Computed values

formula; symmetry; case; theory; remark; energy of formation [eV]
cubic Ni₄PdTi; F4̄3m; neutral interstitial carbon, 24-atom simulation cell, with respect to the elemental phases; GGA-PBEsol; -; 1.7
monoclinic Al₂Co₂Ni₃; C2/m; neutral interstitial oxygen, 28-atom simulation cell, with respect to the elemental phases; HSE; doubtful: it includes the strain energy of another functional's geometry; 0.0
monoclinic In₅Te₈Zn; C2; neutral zinc self-interstitial, 28-atom simulation cell, with respect to the elemental phases; GGA-PBEsol; doubtful: a reported test of magnetic order or of stability may not show what is said of it; 0.5
monoclinic AlAs₅Ga₅P; Cm; neutral arsenic vacancy (site 3 of 5), 36-atom simulation cell, with respect to the elemental phases; HSE; doubtful: it includes the strain energy of another functional's geometry; 4.0
trigonal Co₈Mg₃Nb; P3m1; neutral cobalt vacancy (site 4 of 4), 36-atom simulation cell, with respect to the elemental phases; r²SCAN; -; 1.8
tetragonal Ba₂Ga₇In; P4̄m2; neutral barium-on-gallium antisite defect (site 2 of 5), 30-atom simulation cell, with respect to the elemental phases; AM05; doubtful: it includes the strain energy of another functional's geometry; 1.4
monoclinic Ge₄SiSn₅; Cm; neutral tin vacancy (site 1 of 5), 30-atom simulation cell, with respect to the elemental phases; PET-OMat-S (machine-learned potential); -; 1.7
VMo2TaS8; Pmm2; neutral Mo vacancy (site 2 of 2), 24-atom cell, from the pure elements; PET-OMat-S (machine-learned potential); doubtful: it includes the strain energy of another functional's geometry; 5.0
trigonal BCaPt₃; P3̄1m; neutral calcium vacancy (14-fold site), 30-atom simulation cell, with respect to the elemental phases; r²SCAN; -; 1.3
trigonal CaCuIn; P31m; neutral copper-on-indium antisite defect, 27-atom simulation cell, with respect to the elemental phases; LDA; doubtful: it includes the strain energy of another functional's geometry; 1.4
orthorhombic NNb₃Si; Cmcm; neutral interstitial boron, 30-atom simulation cell, with respect to the elemental phases; rMS-RPBEl; doubtful: it includes the strain energy of another functional's geometry; 2.1
Ti8C4N3O; R-3m; neutral Ti vacancy (next to 3 C, 2 N and 1 O), 32-atom cell, from the pure elements; MACE-MPA-0 (machine-learned potential); -; 5.2
orthorhombic CaGaLaSi; Amm2; neutral interstitial helium, 28-atom simulation cell, with respect to the elemental phases; r2SCAN+D3(BJ)-ATM; doubtful: it includes the strain energy of another functional's geometry; 0.9
tetragonal Au₂Cu₂Sn; I4mm; neutral tin-on-gold antisite defect (10-fold site), 25-atom simulation cell, with respect to the elemental phases; LDA; doubtful: it includes the strain energy of another functional's geometry; 0.2
cubic F₆Fr₂Ni; Fm3̄m; neutral interstitial hydrogen, 36-atom simulation cell, with respect to the elemental phases; GGA-PBEsol; doubtful: the cell's symmetry or starting geometry may have kept it from a lower structure; 2.2
orthorhombic Ga₅Ti₃; Pmmm; neutral gallium-on-titanium antisite defect (next to 10 Ga and 2 Ti), 32-site supercell, μ_Ga at the Ga-rich limit; r2SCAN+SOC; doubtful: it includes the strain energy of another functional's geometry; 0.9
tetragonal Ba₃In₄Ir₄; I4̄2m; neutral interstitial nitrogen, 33-atom simulation cell, with respect to the elemental phases; r2SCAN+SOC; doubtful: it includes the strain energy of another functional's geometry; 0.4
tetragonal Ca₅Se₄Te; I4/m; neutral selenium self-interstitial, 30-atom simulation cell, with respect to the elemental phases; r2SCAN+rVV10; -; 1.7
monoclinic BiIn₂SbTe₄; P2/m; neutral indium-on-bismuth antisite defect, 32-atom simulation cell, with respect to the elemental phases; PBEsol+D3(BJ); doubtful: it includes the strain energy of another functional's geometry; 0.0
triclinic Cl₂N₃S₂V; P1̄; neutral nitrogen vacancy (next to 1 S and 1 V), 32-atom simulation cell, with respect to the elemental phases; r2SCAN+D3(BJ); -; -0.3
tetragonal HgNa₂Se₂; I4/mmm; neutral mercury-on-selenium antisite defect, 25-atom simulation cell, with respect to the elemental phases; HSE; doubtful: it includes the strain energy of another functional's geometry; 1.7
monoclinic Ag₂CaZn₉; C2/m; neutral zinc vacancy (site 2 of 3), 36-atom simulation cell, with respect to the elemental phases; PET-OMat-S (machine-learned potential); -; 0.5
monoclinic AgBiZn; C2/m; neutral zinc-on-bismuth antisite defect, 24-atom simulation cell, with respect to the elemental phases; GGA-PBEsol; doubtful: a reported test of magnetic order or of stability may not show what is said of it; 0.5
monoclinic HfPdSi; P2₁/m; neutral palladium vacancy (next to 5 Hf, 3 Pd and 4 Si), 36-atom simulation cell, with respect to the elemental phases; HSE; doubtful: it includes the strain energy of another functional's geometry; 2.9
orthorhombic Al₂IrMo₁₂Ni; Pmm2; neutral interstitial nitrogen, 32-atom simulation cell, with respect to the elemental phases; BEEF-vdW; doubtful: it includes the strain energy of another functional's geometry; 1.3
rhombohedral Al₃AsIn₅P₇; R3m; neutral indium vacancy (site 2 of 5), 64-atom simulation cell, with respect to the elemental phases; vdW-DF; doubtful: it includes the strain energy of another functional's geometry; 3.1
hexagonal Cu₃P (cuprous phosphide); P6₃cm; neutral copper vacancy (site 3 of 4), 24-site supercell, μ_P at the P-rich limit; r²SCAN; -; -0.4
NbSn3S8; -; neutral Sn vacancy (site 2 of 2) in a sheet, 36-atom cell, from the pure elements; vdW-DF-cx; doubtful: it includes the strain energy of another functional's geometry; 4.3
orthorhombic Cu₃Pd₁₃; Amm2; neutral interstitial carbon, 32-site supercell, μ_Pd at the Pd-rich limit; SOGGA; doubtful: it includes the strain energy of another functional's geometry; 0.1
orthorhombic Ge₆Nb₂Ti; C222; neutral niobium vacancy, 36-atom simulation cell, with respect to the elemental phases; r²SCAN; -; 3.3
trigonal AgAu₄Pd₃Sn₈; P3̄m1; neutral silver-on-gold antisite defect (next to 1 Ag, 1 Pd and 6 Sn), 48-atom simulation cell, with respect to the elemental phases; r2SCAN+D3(BJ)+SOC; doubtful: it includes the strain energy of another functional's geometry; 0.6
monoclinic S₇SeV₂W₂; Cm; neutral tungsten vacancy (next to 5 S and 1 Se), 24-atom simulation cell, with respect to the elemental phases; r²SCAN; doubtful: it includes the strain energy of another functional's geometry; 5.7